formula & space group & system & method & remark & result \\
\hline
diamond cubic Si & Fd-3m & Ge on Si's site next to a vacancy of Si, net spin 1 μB at charge -1 and 0 μB at charge -2, in a metastable form at charge -1 & HISS & - & mass-weighted displacement ΔQ between the charge states (-1/-2) 6.06 amu^½ Å; largest displacement of an atom between the charge states (-1/-2) 0.73 Å \\
Si$_2$CN$_4$ & Aea2 & substitutional Sb on the Si site & HSE06 & a charge may not be stable; this method missed its lab check on levels & zero phonon line (electron capture at charge 0) 3.67 eV; relaxation energy (electron capture at charge 0) 1.17 eV; mean phonon energy (electron capture at charge 0) 93 meV; lower bound on the Huang Rhys factor (electron capture at charge 0) 12.6; classical barrier to nonradiative capture (electron capture at charge 0) 1.33 eV; emission peak if radiative (electron capture at charge 0) 2.50 eV \\